Computed values

| Crystal | Space group | Case | Functional | Result |
|---|---|---|---|---|
| L12 Cu3Zn | - | - | MVS | DOS near EF (about ±0.2 eV) 0.272 states/eV per atom; mean Fermi speed 11.48 10⁵ m/s |
| Zr2InN | P6_3/mmc | nitrogen-site arsenic (As_N), substituted fraction x = 1/8 | r2SCAN | length of lattice vector a 3.353 Å; lattice constant c 14.92 Å; average nearest-neighbor distance at the 6-coordinate dopant site 2.505 Å; ΔV/V (per-atom volumes) 3.897 % |
| Co3NiAg2Sb8 | Cm | - | HSE06 | formation energy 0.07 eV per atom |
| CoPTe(010) | P2_1/c | film 11.5 angstroms in thickness | r2SCAN+rVV10 | EA 4.88 eV |